interstitial N near the interface of amorphous HfO2 on amorphous InGaZn4O7, 0.6 Å into the amorphous HfO2 from interface 2, bonded to 3 O at charge +5, bonded to 1 Hf + 1 In + 1 O + 1 Zn at charge -1 by HSE06 (remark: one site in one model; a metastable level; includes a wider rearrangement of the stack; this method missed its lab check) => vertical level above valence band of amorphous InGaZn4O7 (charge 0 to +1) 1.01 eV, relaxation energy after the vertical transition (charge 0 to +1) 1.40 eV, mass-weighted displacement ΔQ between the charge states (+1/0) 5.2 amu^½ Å